formula & symmetry & case & theory & E$_{surf}$ [J/m^2] \\
\hline
Sc4SiSe3 & I4/mmm & (100) surface, 5.4 Å film & r2SCAN & 0.62 \\